Calculated properties

With HSE06+D3, we obtain for LaFCl2 [No. 160] ([1-100] axis strained uniaxially by +1%) (remark: doubtful: two programs disagree under rev-vdW-DF2) a computed smallest direct gap of 6.190 eV.
Calculations on Cd2PbSeTe2 [No. 156] (at p = 1 GPa) with SCAN+rVV10 yield a computed smallest direct gap of 0.614 eV.
With rSCAN, we obtain for gallium vanadate [No. 63] ([100] axis strained uniaxially by -1.5%) a computed smallest direct gap of 3.656 eV.
With HSE06, we obtain for ordered Mg0.4Cd0.6Se0.8Te0.2 [No. 44] a computed smallest direct gap of 1.794 eV.
Calculations on CdPb5SeTe5 [No. 156] (-2.4% (0001) biaxial strain) with HSE03 yield a computed smallest direct gap of 1.002 eV.
With r2SCAN0, we obtain for CsGeO6Cl [No. 149] ([11-20] axis strained uniaxially by +1.6%) a computed smallest direct gap of 5.359 eV.
With HSE06, we obtain for strontium peroxide [No. 15] a computed smallest direct gap of 5.407 eV.
Calculations on CdGaAlSe2TeS [P1] with GW (G0W0 from r2SCAN) yield a computed smallest direct gap of 2.722 eV.